Calculated properties

reaction RuH2(PF3)4(g) → Ru(s) + 4 PF3(g) + H2(g) by ωB97M(2) with measured sublimation enthalpies (remark: the same calculation in ωB97M-V missed its lab check) → reaction enthalpy at 298 K 2.57 eV
monoclinic hafnium(IV) oxide [P21/c, monoclinic], H interstitial defect (H_{i}), charge -1, C1 symmetry, local vibrational mode: the 2nd highest of 3 by r²SCAN → isotope shift of the harmonic wavenumber (D in place of the defect's H) -394.6 cm-1, harmonic H/D wavenumber ratio (D in place of the defect's H) 1.392
bare Si(100), with buckled dimers (p(2×2)), F atom (bonded to Si of the surface) of reacted SiF4 (split into F3Si (on Si) and F (on Si)), coverage 0.85 per nm² by r²SCAN+rVV10 (remark: other products may be lower) → bond length F-Si (to the surface) 1.61 Å, height above the adsorbate-free surface's top heavy atom 1.2 Å
the aqueous conversion of [Cu(C7H3NO4)(H2O)2] (square pyramidal, doublet, ligand bound by 2 carboxyl O and 1 ring N) to [Cu(C7H3NO4)(H2O)3] (octahedral, doublet, ligand bound by 2 carboxyl O and 1 ring N), balanced by liquid water; ligand, in any protonation state: dipicolinate by ωB97M-V/SMD//B3LYP-D4 with no outer waters (remark: not checked against measurements) → standard Gibbs energy change at 25 °C 4.5 kJ/mol
Si28B6P4O75 glass (a borophosphosilicate with Si, B and P in the atomic proportions 14:3:2), one HF molecule, at one supercell's bottleneck, ringed by 6 Si, 1 B and 7 O atoms and centred 1.99 Å from the nearest atom of the empty host, with a closest H–O contact of 1.60 Å by r²SCAN+rVV10 (remark: the glass is a bond-switching model; for the intact gas, which may also react with the glass) → length of the hop over the barrier 2.2 Å, largest net move of an atom of the glass in the hop over the barrier 0.6 Å, barrier of that single hop from its shallower side (at coarser settings) 0.18 eV, barrier of that single hop from its deeper side (at coarser settings) 0.26 eV
hydroxylated m-ZrO2(-111), bridging OH coverage 4.5 nm⁻², reaction [C4H10O3P]H* + Hf(NMe2)4 → [C4H10O3P]Hf(NMe2)3* + HNMe2 (Hf(NMe2)4 = tetrakis(dimethylamido)hafnium) at a full inhibitor layer of butylphosphonic acid (bound by BuPO3H2 + OH* → PC4H10O3* + H2O; 4.5 per nm²), 1.33 nm² supercell, gas pressure 10 Pa by transition-state theory on r²SCAN+rVV10 (remark: not checked against measurements; a product has no bond to the surface, and might desorb; an unconfirmed saddle; other bonds change too; the reference layer relaxed to a lower form; with estimated vibrations) → log10 of the reverse rate constant in s⁻¹ (250 °C) 0.7
Cl migration (inward) at RuAl(100) (Al termination), 1.4 Cl nm⁻², initial state: lowest-energy site ≤ 2.15 Å deep, final state: lowest-energy site 2.15–4.3 Å deep by r²SCAN+rVV10 on rescaled rev-vdW-DF2 geometries (remark: not checked against measurements; a host atom moved far off its site; the saddle leads to a state with a displaced host atom) → overall barrier (without zero-point energy) 1.41 eV
β-trisilicon tetranitride [P63/m, hexagonal], B-vacancy pair (B_{Si}–Vac_{N}), charge -1, spin 1/2, on the N site with 3 Si at a mean 1.73 Å, about Cs symmetry, nucleus: N with 3 Si at 1.71 to 1.78 Å, 1.78 Å from the atom with the most spin by PBEsol on HSE06 geometries (remark: this charge is never the stable one) → isotropic ¹⁴N hyperfine coupling a 18.2 MHz, axial ¹⁴N hyperfine coupling b (A∥ = a + 2b) 1.08 MHz, quadrupole coupling eQVzz/h of ¹⁴N -2.16 MHz, net spin on the atom (in its Voronoi cell) 0.026 electrons